Calculated properties

r²SCAN run on quartz-type germania, Hf replacing Ge adjacent to P replacing Ge, charge +1, C1 symmetry, local vibrational mode: the 8th highest of 9, in a phonon gap finished: fraction of the mode's kinetic energy on one O atom 1.52 Å from the defect P atom = 0.29, kinetic energy distribution (KED) fraction for the more strongly contributing of 2 O atoms located 1.55 Å from the defect P = 0.19, KE(O)/KE(mode) for O at 1.55 Å from defect P (lower ratio of 2 such atoms) = 0.15, KE(defect P)/KE(mode) = 0.11, fraction of the mode's kinetic energy on one O atom 1.53 Å from the defect P atom = 0.11, fractional contribution to the mode kinetic energy from a Hf atom in the neighbourhood of the defect = 0.04
r²SCAN run on amorphous mixed oxide of indium, gallium and zinc in the atomic proportions 5:1:6, O atom (bonded to 1 In and 3 Zn; 2.25 Å from the defect) at an O vacancy holding one H (charge -1; as H on metal; the missing O was bonded to 4 In; nearest metals In at 1.5 Å, In at 2.1 Å, In at 2.2 Å, In at 2.5 Å and Zn at 3.7 Å) (remark: such values missed their lab check; a learned potential made the glass; it may ionize in a larger cell; metals trap two of the electrons, and in HSE06 such forms are almost never as stable as charge +1) finished: oxygen-17 quadrupolar coupling C_Q = -2.13 MHz, η (EFG) = 0.54
r²SCAN+rVV10 run on H-terminated 4H-SiC(0001̄) (one H per surface C atom), etch step (*Si)3CH + H(g) → (*Si)2CH2 + *Si• (H• breaking the C-Si back bond, from the C side), 0.98 nm² cell (remark: on the hexagonally stacked one of this polytype's two terraces) finished: C-H distance at the transition state (a bond that the reaction forms) = 1.28 Å, scissile C–Si bond length in the transition structure = 2.04 angstrom, lower bound for the imaginary wavenumber at the transition state = 736 cm^-1
RPBE on rescaled r²SCAN geometries run on Ru2Al3 (I4/mmm), P migration by the interstitial mechanism (remark: not checked against measurements) finished: energy barrier to diffusion parallel to the (001) plane uncorrected for zero-point vibrations = 1.26 eV, energy barrier to diffusion parallel to the (001) plane with zero-point vibrational energy from r2SCAN = 1.24 eV
HSE run on rhombohedral bismuth(III) selenide, interstitial Cu, with the pure elements as reservoirs (remark: a lower state may be missing; not checked against measurements) finished: formation energy ΔE_f with the Fermi level at the center of the bandgap = -0.12 eV, energetically most favorable charge state, Fermi level halfway between VBM and CBM = 1 e, formation energy (charge +1, Fermi level at VBM) = -0.54 eV
HSE run on m-hafnia, F replacing O adjacent to La replacing Hf, in its lowest form at each charge (remark: not checked against measurements) finished: trace of the relaxation volume tensor for q = -2, E_F at the VBM = 14.2 Å3, ΔV_rel (q = -2, E_F = E_C) = 14.1 Å3, sensitivity of the defect formation energy to biaxial tensile strain in the (001) plane, charge state -2, electron chemical potential at the VBM = -228 meV/%, formation energy strain slope, uniaxial tension ∥ [100], q = -2, E_F − E_VBM = 0 = -97 meV/%
RPBE at r²SCAN's lattice run on zinc-blende GaP (F-43m), O on P's site next to a vacancy of Ga, charge -2, C3v symmetry (remark: the cell may be too small) finished: average distance between the defect O and its 3 neighbouring Ga atoms in a supercell of 64 lattice sites sampled at a single k-point = 2.019 angstrom
HSE run on beta-Ga2O3 (C2/m), Li on Ga's site next to N on O's site, charge +2, spin 1/2, on the Ga site with 4 O at a mean 1.84 Å and the O site with 3 Ga at a mean 1.87 Å, about C1 symmetry, nucleus: O with 4 Ga at 1.88 to 2.10 Å, 3.63 Å from the atom with the most spin finished: PAW-sphere p spin population of the atom = 0.005 electrons
r²SCAN+rVV10 run on unsupported 5-cation-layer slab model of the (111) surface of cubic fluorite CeO₂ (Fm-3m), with 3 × (O replaced by 2 F) on each face per 51 Å² cell (remark: not checked against measurements) finished: average nearest-neighbour bond length in cation plane 1 counted inwards from the surface (mean of upper and lower faces) = 2.337 angstrom, average nearest-neighbour bond length in cation plane 2 counted inwards from the surface (mean of upper and lower faces) = 2.344 angstrom, average nearest-neighbour bond length in cation plane 3 counted inwards from the surface (mean of upper and lower faces) = 2.350 angstrom
PBEsol ΔSCF on r²SCAN+rVV10 geometries run on bare NiSi(010), in the setting Pnma, whose b is the shortest axis, C atom (bonded to 3 H and O; one of 4 alike) of intact adsorbed Ti(OMe)4, coverage 0.89 per nm² (remark: its lab check passed, but had no case like this; the thin slab distorts; the surface is metastable, as it has a lower form; partly dissociated, with a bond stretched by over 18%) finished: E_B(C 1s) (E_F = 0, calibrated to one experimental line) = 286.69 eV
ωB97M-V/SMD//B3LYP-D4 run on aqueous cleavage of the Hf-O bond of Hf(OH)3-OAl(OH)2(H2O) (a cluster model of doped or mixed HfO2) by water, 3 further explicit waters, in pure water, hydrolysis (remark: this method missed its lab check; includes the metal's uptake of water; the metal may hold too few waters; forms with a further bridge, which can be much lower, were left out) finished: electronic activation energy ΔE‡ for breaking the Hf–O bond, referenced to infinitely separated reactants = -104.9 kJ mol⁻¹
LC-ωPBE-D3(BJ)/SMD//B3LYP-D4 run on the aqueous cleavage of the Ta-O bond of TaO(OH)2-OTaO(OH)2 (a cluster model of Ta2O5) by OH⁻, 4 further explicit waters, etchant at 1 mol/L, hydrolysis (remark: this method missed its lab check; includes the metal's uptake of water; the metal may hold too few waters; forms with a further bridge, which can be much lower, were left out) finished: ΔG_RC relative to isolated reactants (T = 25 °C) = -146.7 kJ mol⁻¹, Gibbs free energy of activation for Ta–O bond cleavage at 25 °C relative to the separated reactants = -90.4 kJ mol⁻¹, Gibbs free energy of the product complex relative to the separated reactants at 25 °C = -116.8 kJ mol⁻¹